DFT results

[HSEsol] Y2ScAlN4 (Pmm2): calculated direct gap Eg,dir = 1.326 eV